Cd₂Zn₄S₃Se₃ [Cm] / GGA-PBE / conduction-band effective mass 0.11 m₀
ordered Hf₀.₅Zr₀.₅O₂ [P4̄m2], neutral vacant Hf site (VHf), calculated in a cell of 24 atoms / GGA-PBEsol / mean outward displacement of first-shell atoms from the defect site 0.068 Å / maximum host-atom displacement 0.221 Å
CdHgSTe [P3m1] / Stillinger-Weber (force field) / compression modulus 51 GPa
(010)-oriented AgAlSSe surface [Cc], 8.2 Å thick film / r²SCAN / valence band maximum below the vacuum level 5.98 eV